DFT results

compound; case; method; remark; q_Bader(attacked Ge) [e]; q_Bader(leaving Se) [e]; net Bader charge on the reacting molecule's O [e]; AIM charge on the hydrogen atom being transferred [e]
GeSe2 glass; reaction Ge-Se + H2O → Ge-OH + H-Se of one molecule with one Ge-Se bond, at one 2.4 Å bond picked as typical, with the attacked Ge bonded to 4 Se, and the leaving Se to 2 Ge at an angle of 101° to the bond, at the transition state; r2SCAN+rVV10; "a learned potential made the glass; the highest of 2 saddles"; 1.15; -0.67; -1.28; 0.63